DFT results

| Formula | System | Method | Remark | Ga 2p core-level binding energy shift relative to the Ga average in the defect-free film [eV] |
|---|---|---|---|---|
| am-InGaZnO₄ | Ga atom (with a share of the trapped electrons; neighbours O at 1.94, 2.00, 2.01 and 2.25 Å; nearest metal Ga at 3.10 Å; 1.8 Å from the defect) at an O vacancy (charge 0; the missing O was bonded to 1 In, 1 Ga and 1 Zn; nearest metals Ga at 1.8 Å, In at 2.1 Å, Zn at 2.4 Å, Ga at 2.8 Å and Ga at 3.2 Å) | HSE06 ΔSCF on r2SCAN geometries | not checked against measurements; a learned potential made the glass; it may ionize in a larger cell | -0.55 |